* RhZr<sub>2</sub> (I4/mmm, #139): MACE-MPA-0 (machine-learned potential) formation energy per atom -0.58 eV/atom
* Au2InSn (P-6m2), 3 + 3 superlattice: PBEsol N(E) within ~0.4 eV of E<sub>F</sub> 0.358 states/eV per atom, ν<sub>H</sub> 0.377, longitudinal acoustic velocity (polycrystalline average) 3.232 km/s, speed of sound (shear waves, polycrystal) 1.436 km/s, Debye temperature from elastic wave velocities 171.8 K
* VBi<sub>2</sub>SbO<sub>8</sub> (I-4, #82), (1+1) SL: HSE06 calculated energy gap 3.67 eV
* NiMnSeS (Pmm2, #25), (1+1) SL: rev-vdW-DF2 volume per atom 17.2 Å3/atom
* Cu3Au-type Cu<sub>3</sub>Pt: EAM (force field) volume per atom 11.8 Å3/atom
* FrKAg2Te2 (P-3m1): HSE06 volume per atom 35.9 Å3/atom
* Cu<sub>6</sub>PtNiCo<sub>2</sub> (Pm, #6): HSE06 N(E) within ~0.4 eV of E<sub>F</sub> 0.296 states/eV per atom, spin polarization near E<sub>F</sub> -18.43 %, max. atomic spin moment m<sub>s</sub> 2.152 μ_B
* La2S3 (P21/m): PBEsol formation energy per atom -2.17 eV/atom; vs measured: La2S3 (phase not stated): formation enthalpy = -306.8 kcal/mol (298 K)
* Al2Si2SbP (Pm), 1 + 1 superlattice: HSE12 calculated energy gap 1.21 eV
* AgCuCs<sub>3</sub>I (P4/mmm, #123), (1+1) SL: LAK (remark: doubtful: it includes the strain energy of another functional's geometry) formation energy per atom -0.54 eV/atom
* Bi<sub>2</sub>Sc<sub>3</sub>Te (P-3m1, #164): LDA N(E) within ~0.4 eV of E<sub>F</sub> 0.486 states/eV per atom
* KFe<sub>2</sub>Se<sub>2</sub> (I4/mmm, #139): SOGGA magnetization M 1.16 μ_B/atom
* InAuCuZr<sub>3</sub> (P4/mmm, #123), (1+1) SL: PET-MAD-S 1.6 (machine-learned potential) C44 62.59 GPa, ν<sub>H</sub> 0.351, longitudinal acoustic velocity (polycrystalline average) 3.911 km/s, speed of sound (shear waves, polycrystal) 1.875 km/s, Debye temperature from elastic wave velocities 233.0 K
* rock-salt PbSe: PBEsol longitudinal acoustic velocity (polycrystalline average) 3.358 km/s, speed of sound (shear waves, polycrystal) 1.904 km/s, Debye temperature from elastic wave velocities 206.6 K; vs measured: longitudinal speed of sound = 3220 m/s, or 3.22 km/s (NaCl type), transverse speed of sound = 1760 m/s, or 1.76 km/s (NaCl type), Debye temperature = 138 K (200 K, calorimetric)
* ordered Si<sub>0.5</sub>Ge<sub>0.5</sub>S<sub>2</sub> (P2<sub>1</sub>, #4): rVV10 volume per atom 23.9 Å3/atom
* GaAlPt<sub>2</sub>Co<sub>2</sub>Mn<sub>2</sub> (Pmn2<sub>1</sub>, #31), (2+2) SL: PET-OMat-S (machine-learned potential) G<sub>VRH</sub> 64.48 GPa, Young's modulus E in the Hill approximation 171.8 GPa, ν<sub>H</sub> 0.332, longitudinal acoustic velocity (polycrystalline average) 4.823 km/s, speed of sound (shear waves, polycrystal) 2.416 km/s, Debye temperature from elastic wave velocities 339.5 K
* Hf4ZnSn (P4/mmm), 1 + 1 superlattice: MACE-MPA-0 (machine-learned potential) formation energy per atom -0.19 eV/atom
* BaSrSn₂N₄ (#17), (2,2) superlattice: PBEsol volume per atom 17.5 Å3/atom
* Cr<sub>3</sub>N (P6<sub>3</sub>22, #182): HSE06 calculated energy gap 0.00 eV
* IrSiP (Pmn2<sub>1</sub>, #31): PET-OMAD-S (machine-learned potential) volume per atom 14.9 Å3/atom
* Ni<sub>4</sub>Mn<sub>2</sub>NbTa (P4/nmm, #129), (2+2) SL: r2SCAN volume per atom 12.7 Å3/atom
* Mn<sub>2</sub>Ca<sub>2</sub>SbAsH<sub>2</sub> (P4mm, #99), (1+1) SL: SevenNet-l3i5 (machine-learned potential) (remark: not the ground state; doubtful: it relaxed to a cell whose proportions differ from the given one's by over 8%) volume per atom 18.5 Å3/atom
* Ru<sub>2</sub>Mn<sub>2</sub>ScLuSi<sub>2</sub>Ge<sub>2</sub> (C222, #21), (1+1) SL: MACE-MPA-0 (machine-learned potential) bulk modulus K 134 GPa
* PdLuLiGe (F-43m, #216): r2SCAN electron effective mass m* 0.32 mₑ